At the DFT-r2SCAN level, cubic strontium difluoride (Fm-3m) shows a crystal density of 4.30 g/cm3, an energy above the lowest-energy combination of other phases of -872 meV per atom and a cohesive energy of 5.42 eV/atom. In experiments on it, the density is 4.24 g/cm³ (293 K) and the cohesive energy is 5.28 eV per atom (heats of formation).